Calculated properties

SnGa4Sb2Te [Cm] / DFT-PBEsol / cell volume per atom: 29.2 Å3/atom